Simulation summary

compound & system & functional & remark & result \\
\hline
a-InGaO (In:Ga = 3:1) & O atom (bonded to 1 In and 2 Ga; 3.79 Å from the defect) at interstitial H (charge +1; as a hydroxyl; nearest metals In at 2.6 Å, In at 2.7 Å, In at 2.8 Å, Ga at 2.9 Å and In at 3.5 Å) & HSE06 on r²SCAN geometries & such values missed their lab check; a learned potential made the glass & C_Q(¹⁷O) 6.45 MHz \\
loss of one H atom from adsorbed CH2CHCCH to the Al/Ir-terminated IrAl(110) surface, leaving CH2CHCC* and H* & - & harmonic transition-state theory on r²SCAN+rVV10//rev-vdW-DF2 & the same calculation in rev-vdW-DF2 missed its lab check on barriers & log10 of the forward rate coefficient in s⁻¹ at 200 °C -2.3; log10 of the forward rate coefficient in s⁻¹ at 300 °C 0.7; log10 of the forward rate coefficient in s⁻¹ at 400 °C 2.8; log10 of the reverse rate coefficient in s⁻¹ per surface site at 300 °C, for unit coverages of the reacting species 3.5; base-10 logarithm of the reactive sticking coefficient at 300 °C 0.0 \\
gas-phase dissociative electron attachment e⁻ + TiCp(OH) → TiCp⁻ + OH & - & PBE0-D3(BJ)//ωB97X-D3(BJ) & not checked against measurements; a ground state's spin is unsure & E_th (thermochemical, 0 K) 5.02 eV \\
clean Si(001)-(2×1) & reaction H2O(g) → OH* + H* (dissociative adsorption) at the two atoms of one dimer (bare Si and bare Si), lateral cell area of 2.36 nm² & transition-state theory on HSE06-D3(BJ)//r²SCAN+rVV10 & r2SCAN+rVV10 missed its lab check on barriers & lg(k/s⁻¹), adsorbed state → TS, at 1000 °C 11.3 \\
aluminum on hafnium's site in a stack of monoclinic HfO2(010) sandwiched between W(110) electrodes & interface 1, 3.0 Å from the electrode's outermost plane, site with 5 O neighbours, 9.4×10¹³ per cm² & LAK & one site in one model & Bader electron transfer from the defect to the electrode -0.52; QTAIM atomic charge of Al 2.59 e \\
the Σ73 (661)[1-10] symmetric tilt grain boundary in fcc Al & - & r²SCAN + Landauer transport & this method missed its lab check & ASR (area-specific resistance) 0.283 fΩ m²; mean electron reflection probability 27.9 %; areal Landauer conductance 0.9866 ×10¹⁵ S/m² \\
gas-phase dissociation Hf(OiPr)3⁺ → Hf(OiPr)2 + OiPr⁺ (rearranged) & - & ωB97M-V//ωB97X-D3(BJ) & not checked against measurements & dissociation energy at 0 K 4.73 eV \\
acetic acid attack in water that cleaves the Si–O bond of a Si(OSiH3)2(OH)-OSiH3 cluster used to model SiO2 & 3 additional explicit water molecules, 1 M etchant, associative mechanism & ωB97M-V/SMD//B3LYP-D4 & this method missed its lab check & overall free-energy barrier ΔG‡ (25 °C, largest climb from the reactants or any earlier minimum) 79.2 kJ mol⁻¹; decadic logarithm of the Eyring–Polanyi rate per bond in s⁻¹ at 25 °C with etchant at 1 mol dm⁻³ -1.1; log_10 of the second-order transition-state theory rate constant per bond in M⁻¹ s⁻¹ (25 °C, dilute limit) -1.1 \\